First-principles data

We ran PBEsol on HSE06 geometries on N on P's site next to a vacancy of In in zinc-blende InP [F-43m] (charge -2, spin 1/2, about Cs symmetry, nucleus: In with 4 P at 2.55 to 2.58 Å, 2.55 Å from the atom with the most spin) and found that its net spin within the atom's Voronoi cell is 0.005 electrons.
When an O atom (bonded to 3 Hf at 2.02 to 2.17 Å; 3.8 Å into the amorphous HfO2 from the electrode's outer plane) in a stack of amorphous HfO₂ sandwiched between TiN(111) electrodes with 5.2 additional O atoms/nm² is calculated with r2SCAN ΔSCF (remark: atoms' shifts narrowly missed their lab check; one small model of the interface; the stack has a lower, rebuilt form; the shift's zero is unsure by a few tenths of an eV), the E_B − ⟨E_B⟩ for O 1s (average taken in amorphous HfO₂, 3–5.5 Å from the metal) is -0.25 eV.
When an additional calcium atom in the amorphous Ga₂O₃ matrix (charge +2, Fermi level at mid-gap, mean over cells' lowest sites) is calculated with PBEsol on r2SCAN geometries (remark: not checked against measurements; a learned potential made the glass), the solution energy with bulk calcium as the reference state is -5.72 eV and the formation energy with μ_Ca set to the energy of an isolated Ca atom is -7.83 eV.
When atomic N on the Rh(211) stepped surface (1.4 N atoms/nm², most stable site) is calculated with rev-vdW-DF2, the maximum relaxation distance of any host atom is 0.15 angstrom and the E_strain(host) is 0.26 eV.
When the adsorbed product of the step O-Hf(C5H5)(NMe2)2* + O → O-Hf(C5H5)(NMe2)(NMeCH2)* + OH (earlier: HfCp(NMe2)3 binds at O-H and loses NMe2 as HNMe2) on hydroxylated monoclinic HfO₂(1̄11) surface (2.3 terminal OH/nm², 2.3 bridging OH/nm²) (coverage 0.76 per nm²) is calculated with r2SCAN on r2SCAN+rVV10 geometries (remark: the product may have lower forms), the change in vacuum level on adsorption (after minus before) is -0.53 eV.
When Pca2₁ Hf₀.₅Zr₀.₅O₂ with 3.12% Ba on cation sites, compensated by vacancies on 1.56% of O sites ((001) film at -1% biaxial strain, one quasi-random Zr16Hf15BaO63 cell, uniform polarization reversal through the tetragonal structure) is calculated with r2SCAN meta-GGA (remark: the same calculation in r2SCAN+rVV10 missed its lab check; real films switch at far lower fields), the E_c (intrinsic, max. path slope, forward) is 12.8 MV/cm and the ideal coercive field from the steepest point of the switching energy profile, backward is 4.7 MV/cm.
When the Y_Al–Zr_Al complex in alpha-alumina (charge 0, spin 1/2, about C3 symmetry, nucleus: O with 2 Al at 1.83 to 1.84 Å, 1 Zr at 2.16 Å and 1 Y at 2.28 Å, 2.16 Å from the atom with the most spin, mean of 3 alike) is calculated with DD-PBE0 on HSE06 geometries, the isotropic hyperfine parameter a for ¹⁷O is -4.26 MHz, the uniaxial hyperfine constant b of the oxygen-17 nucleus (A∥ = a + 2b) is -3.82 MHz, the C_Q(¹⁷O) is -3.41 MHz and the net spin within the atom's Voronoi cell is 0.042 electrons.
When a Ga atom (with a share of the trapped electrons; neighbours O at 1.90, 1.90 and 1.94 Å; H at 2.13 Å; nearest metal Ga at 2.41 Å; 1.68 Å from the defect) at an O vacancy holding one H (charge -1; as H on metal; the missing O was bonded to 3 Ga; nearest metals Ga at 1.7 Å, Ga at 1.7 Å, Ga at 2.0 Å, Ga at 3.3 Å and Ga at 3.3 Å) in amorphous Ga₂O₃ (a-Ga₂O₃) is calculated with r2SCAN meta-GGA (remark: a learned potential made the glass; metals trap two of the electrons), the change in s-orbital occupation in the atomic sphere relative to the same atom in the defect-free structure is 0.09.